rev-vdW-DF2 run on Cu2VTe3 [P21/m] finished: average of the 10 shortest interatomic distances from the V site = 2.815 Å